According to r²SCAN, the point defect Pt_Zn in wurtzite OZn [P6_3mc, #186] (charge state -1, 1 unpaired electron, off-center Pt) has a Pt off-site displacement Δr of 0.80 Å.